Simulation summary

According to DFT (r2SCAN), copper substituted for cobalt at the Σ11 (113)[1-10] symmetrical tilt grain boundary in fluorite-structured CoSi<sub>2</sub> (one solute atom per 0.94 nm²) (remark: not checked against measurements) has an E<sub>seg</sub> at the most stable segregation site, relative to a substitutional site in bulk CoSi<sub>2</sub> (negative if bound) of -0.01 eV. According to DFT (r2SCAN), Cl substituting for Si at the coincidence interface of Si-terminated CoSi2(111) with bcc Ta(110) (substituting on the most open Si site, one solute atom per 1.22 nm², matched at 5:8 surface cells, rotated by 24.7°, Ta strained by 0.5% and -1.5%) (remark: not checked against measurements; an idealized interface, with no sites tried inside the Ta) has an impurity segregation energy with respect to a substitutional lattice site in bulk CoSi<sub>2</sub> (negative if bound) of -0.99 eV. According to DFT (r2SCAN), Co on an interfacial Si site (coincidence interface, Si-terminated CoSi<sub>2</sub>(111) / Ta-terminated WC-type TaN(0001)) (substituting for Si 2.4 Å from the interface plane, one antisite atom per 0.86 nm², matched at 7:12 surface cells, rotated by 10.9°, TaN strained by -2.2% and -2.2%) (remark: not checked against measurements; an idealized interface, with no sites tried inside the TaN) has an impurity segregation energy with respect to a substitutional lattice site in bulk CoSi<sub>2</sub> (negative if bound) of -0.04 eV. According to DFT (r2SCAN), P substituting for Co at the coincidence interface of Si-terminated CoSi2(111) with Ti(0001) (one solute atom per 0.86 nm², matched at 7:12 surface cells, rotated by 10.9°, Ti strained by -2.2% and -2.2%) (remark: not checked against measurements; an idealized interface, with no sites tried inside the Ti; the partner has distorted; the host has moments that may be an artifact; the interface was relaxed in a higher electronic state) has an E<sub>seg</sub> at the most stable segregation site, relative to a substitutional site in bulk CoSi<sub>2</sub> (negative if bound) of -0.05 eV.